Formula	Space group	Case	Method	Remark	Result
RbMgF3	Pm-3m	on the lattice of CsMgF3	GGA-PBE	without LO-TO splitting	ω_max(Γ) 292 cm⁻¹
SnSi7	P3m1, trigonal	+3.6% uniaxial deformation along [0001]	SCAN	-	DOS within ~0.2 eV of EF 0.104 states/eV per atom